Computed values

Formula	Case	Functional	Remark	Segregation energy E_seg relative to the slab center (negative = favorable) [eV per N]
freestanding (-111)-oriented monoclinic HfO2 (P21/c) thin film with a thickness of 6 cation layers	bare, doped with 2 N for O and 1 O vacancy per 44 Å² cell, dopants in the outermost cation layer	r²SCAN on r²SCAN+rVV10 geometries	the same calculation in r2SCAN+rVV10 missed its lab check	-0.551
a free-standing (001) film of 6 cation layers cut from polar orthorhombic (Pca21) ZrO2	polar axis c, 1×2 cell, with 2 × (OH⁻ added on the positive face and H⁺ added on the negative face), doped with 2 N for O and 1 O vacancy per 53 Å² cell, dopants in the outermost cation layer at the polarization's negative face	r²SCAN+rVV10	this method missed its lab check; the doped film is only metastable with the dopants in the middle	-1.158
a free-standing (001) film of 6 cation layers cut from polar orthorhombic (Pca21) Hf0.5Zr0.5O2	polar axis c, Hf and Zr in alternate planes, 1×2 cell, with 2 × (OH⁻ added on the positive face and H⁺ added on the negative face), doped with 2 N for O and 1 O vacancy per 53 Å² cell, dopants in the outermost cation layer at the polarization's positive face	r²SCAN on r²SCAN+rVV10 geometries	the same calculation in r2SCAN+rVV10 missed its lab check; includes a lasting rearrangement of the host; includes the doped film's leaving its phase with the dopants in the middle	-0.415